DFT results

* the gas-phase dissociative electron attachment e⁻ + GaOI → GaI + O⁻: B2GP-PLYP-D3(BJ)//ωB97X-D3(BJ) (remark: not checked against measurements) 0 K thermochemical limit for the reaction 1.94 eV
* polar orthorhombic (Pca21) Hf0.5Zr0.5O2 with Cr on 12.5% of the cation sites and compensating vacancies on 3.12% of the O sites, stress-free, one quasi-random Hf14Zr14Cr4O62 cell, single domain, axis 1 the long one and 3 along the polarization as counted from fluorite: HSE (remark: not checked against measurements) d33 -5.0 pm/V, d31 -5.6 pm/V, d32 -1.0 pm/V, d15 -5.7 pm/V, d24 2.9 pm/V, substrate-clamped piezoelectric response d33,f along c -6.07 pm/V
* V_O in amorphous In-Ga-Zn-O (In:Ga:Zn = 2:1:1 at. ratio), 171-atom supercell, sample 1, E_F at the CBM, referenced to ½O2: r²SCAN (remark: a learned potential made the glass; not checked against measurements; corrected for the glass's own relaxation) E_f + E_m (lowest formation energy, long-range migration barrier), q = +2 3.24 eV
* substitutional N at the O site in a-InGaZnO with In:Ga:Zn = 5:1:3, E_F at CBM, vs. ½N2 and ½O2, original O-site coordination: 1 Zn (1.99 Å) + 2 In (2.05, 2.09 Å): DD-PBE0 (remark: a learned potential made the glass; not checked against measurements, and a related check on crystals missed; a single hole may be bound too weakly; one site in one model) formation energy in charge state 0 4.53 eV
* zincblende SiC, Nb substituting for Si, under the most favourable growth conditions for the dopant, Δμ_Nb = -1.28 eV and Δμ_Si = -0.59 eV relative to the elemental phases: r²SCAN with HSE06 band edges + a polaron self-interaction correction (remark: not checked against measurements) ΔE_f(q = 0) with the Fermi energy at the VBM 3.83 eV
* dissociation of SiI3N(C(CH3)(NCH(CH3)2))(CH(CH3)2)* into iPr-amd* and SiI3* on Ni-terminated δ-Ni2Si(100) (b < a < c setting), iPr-amd: N,N'-diisopropylacetamidinate: harmonic transition-state theory on r²SCAN+rVV10//rev-vdW-DF2 (remark: the same calculation in rev-vdW-DF2 missed its lab check on barriers; the path may rise further; only an estimate, as no saddle converged; further bonds break past the saddle) log10 of the reverse rate constant in s⁻¹ at 300 °C, per site at unit coverages -7.6, log10 of the reaction probability per gas-surface collision at 300 °C 0.0
* Co(CO)(NO)(a) → Co(CO)(a) + NO(a) at the Si-terminated CoSi2(111) surface: r²SCAN+rVV10//rev-vdW-DF2 (remark: the same calculation in rev-vdW-DF2 missed its lab check; the saddle has no imaginary mode on a rigid slab) activation barrier relative to the adsorbed reactant 0.50 eV
* wurtzite Al0.83Sc0.17N containing 8.33 at.% indium relative to total cations, stress-free, Al36Sc8In4N48 SQS supercell, one configuration: r²SCAN+rVV10 theoretical density 3.761 g/cm3, effective polar phonon frequency perpendicular to c 621 cm⁻¹, effective polar phonon frequency along c 539 cm⁻¹
* TiSi2 [Fddd, No. 70], off-stoichiometric, +0.2 at.% Ti, cell setting with c > b > a: r²SCAN + transition-state theory with r²SCAN vibrations (remark: this method missed its lab check on diffusion in compounds; leaves out a mechanism that could be faster; a lower path may exist) activation energy for net-transport (non-tracer) diffusion of whole formula units along the a axis at 300 °C 3.27 eV, base-10 logarithm of the formula-unit diffusion coefficient for net, non-tracer transport parallel to a, in cm²/s, at 100 °C -45.8, base-10 logarithm of the formula-unit diffusion coefficient for net, non-tracer transport parallel to a, in cm²/s, at 300 °C -30.4, base-10 logarithm of the formula-unit diffusion coefficient for net, non-tracer transport parallel to a, in cm²/s, at 400 °C -26.1, D_0 for net transport of whole formula units (not tracer), ∥ a 0.02 cm²/s, ΔV* for diffusion of whole formula units ∥ a (net transport, not tracer) 0.52 atomic volumes
* zinc blende Al0.83Sc0.17N with Gd on 8.33% of the cation sites, stress-free, one quasi-random Al36Sc8Gd4N48 cell: HSE06 on r²SCAN+rVV10 geometries (remark: not checked against measurements; 4f levels left out) valence-band maximum relative to that of the wurtzite phase, aligned at the anions -0.07 eV, conduction band edge position relative to the wurtzite conduction band edge, aligned at the anions -0.57 eV
* loss of F from Al(CH3CH(CH2)CH3)2F* to form Al(CH3CH(CH2)CH3)2* + F* on the RhAl(110) facet with a mixed aluminum–rhodium top layer: harmonic transition-state theory on r²SCAN+rVV10//rev-vdW-DF2 (remark: the same calculation in rev-vdW-DF2 missed its lab check on barriers) log10 of the rate constant of the forward reaction in s⁻¹ at 200 °C 4.1, log10 of the rate constant of the forward reaction in s⁻¹ at 300 °C 5.8, log10 of the rate constant of the forward reaction in s⁻¹ at 400 °C 6.9, log10 of the reverse rate constant in s⁻¹ at 300 °C, per site at unit coverages 10.0, log10 of the reaction probability per gas-surface collision at 300 °C 0.0
* I atom elimination from SiClBr2I upon gas-phase electron capture to leave the SiClBr2⁻ anion: B2GP-PLYP-D3(BJ)//ωB97X-D3(BJ) (remark: not checked against measurements) 0 K thermochemical limit for the reaction 0.00 eV
* ZnTe [F-43m], N on Te's site next to interstitial H, charge 0, C3v symmetry, local vibrational mode: the 5th highest of 5, mostly of atoms other than the defect's H and N, in a phonon gap: r²SCAN (remark: its lab check passed, but had no case like this) vibrational frequency in the harmonic approximation 151 cm⁻¹
* Ca-doped SrTiO3 perovskite (4 Ca replacing Sr per 8 f.u.), one quasi-random cell, (001) film at 0% biaxial strain, space group Pm: r²SCAN+rVV10 (remark: not checked against measurements; the perovskite cell's tilts and polarity may come from its cation order; for one orientation of the dopants) strain-induced energy change ΔE from the zero-stress state 3.7 meV per formula unit
* bare monoclinic HfO2(001), ordered monolayer of the phosphonic acid C2H7O3P (R-PO(OH)2 → RPO3H* + H*, R = ethyl, H* on a surface anion), 2.53 molecules per nm², 2 per cell: BEEF-vdW on rev-vdW-DF2 geometries (remark: not checked against measurements; protons moved, so the layer isn't quite the equation's product; includes a rearrangement of the surface) energy of reaction per attached molecule starting from the unfunctionalised substrate and the gas (negative if downhill) -2.96 eV
* substitutional Y on the Hf site paired with one oxygen vacancy at the head-to-tail 90° (011) domain wall in Pca2₁ HfO2, a twin that exchanges b and c, by the operation (a,c,b), charge +1, defect at (0, 0, 0) and (0.25, -0.25, -0.25) of the non-polar parent's cell, 3-fold O site, one defect per 74 Å² of wall: r²SCAN on r²SCAN+rVV10 geometries (remark: not checked against measurements; the periodic cell distorts the wall's potential step; the wall slides freely from some places; uncorrected for its images' field, which can attract the wall) E_b to the domain wall (positive if attractive) 0.666 eV